DFT results

Task: estimate the PBE result for BiLiS3 [R-3c, #167] (remark: without LO-TO splitting).
Answer: highest phonon wavenumber at q = 0 (without LO–TO splitting) 379 cm^-1